Simulation summary

Cs$_2$CuAuO$_4$ (Amm2, #38) | DD-r2SCANH | computed bandgap 3.9 eV
CdZn$_5$SSe$_5$ (Pm, #6) | r2SCAN meta-GGA | heat of formation -0.8 eV atom⁻¹
HgF2 (Fm-3m) | rev-vdW-DF2 | heat of formation -1.5 eV atom⁻¹; vs experimental value: formation enthalpy = -405 kJ/mol, or -1.4 eV/atom (298 K)
RbTaSI$_4$ (C2, #5) | optB88-vdW | computed bandgap 1.1 eV